When a Se atom (bonded to 2 H, and to 2 Mo of the surface) of intact adsorbed H2Se on adsorbate-free Mo(110) (adsorption density 0.89 nm⁻²) is calculated with PBEsol ΔSCF on r2SCAN+rVV10 geometries (remark: not checked against measurements; at best metastable, as a reacted form is lower), the Se 3d5/2 BE shift from Se with 2 bonded H neighbors in H2Se vapor (WF of the adsorbate-free surface added) is -1.55 eV.